crystal & case & theory & mean Bader net atomic charge on indium [e] & mean Bader net atomic charge on hafnium [e] & mean Bader net atomic charge on oxygen [e] \\
\hline
vacancy-compensated In-doped Pca2₁ HfO$_2$, In on 6.25% of cation sites and vacancies on 1.56% of O sites & clamped to the polar phase's (001) plane at 0% biaxial strain, in its own lowest orientation, one quasi-random Hf30In2O63 cell & r²SCAN+rVV10 & 2.01 & 2.73 & -1.36 \\